Computed values

Cu3In [P6_3/mmc, no. 194] was studied in r²SCAN, where its calculated density equals 9.16 g/cm³, its decomposition energy (negative if stable) equals 21 meV per atom, its E_coh per atom equals 3.53 eV per atom and its Fermi-level density of states equals 0.32 per eV per atom.

Sc3Cu5 [P-62m] was studied in r²SCAN, where its calculated density equals 5.85 g/cm³, its E_coh per atom equals 4.11 eV per atom and its Fermi-level density of states equals 0.579 per eV per atom.

Within r²SCAN, Ru4Zn2Si3 [I4/mmm, no. 139] is found to have a calculated density of 8.95 g/cm³, a decomposition energy (negative if stable) of 26 meV per atom, an E_coh per atom of 5.17 eV per atom and a Fermi-level density of states of 0.36 per eV per atom.

Within r²SCAN, KPa2ScP4 [R-3m, no. 166] is found to have a calculated density of 5.83 g/cm³, an E_coh per atom of 5.18 eV per atom and a Fermi-level density of states of 0.537 per eV per atom.

Within r²SCAN, Mn2Os3Si [I4/mmm, no. 139] is found to have a calculated density of 14.98 g/cm³, a decomposition energy (negative if stable) of 5 meV per atom, an E_coh per atom of 6.12 eV per atom and a Fermi-level density of states of 0.37 per eV per atom.

Within r2SCAN+rVV10, Al2SbAs [Pmm2, no. 25] is found to have a calculated density of 4.03 g/cm³, a decomposition energy (negative if stable) of 32 meV per atom and an E_coh per atom of 3.73 eV per atom.

Li15CuNi4(PO4)8 [P1, no. 1] was studied in r2SCAN+U, where its calculated density equals 2.99 g/cm³ and its decomposition energy (negative if stable) equals 47 meV per atom.

Within r²SCAN, CsNiPtGe2 [C2] is found to have a calculated density of 6.87 g/cm³, an E_coh per atom of 4.05 eV per atom and a Fermi-level density of states of 0.766 per eV per atom.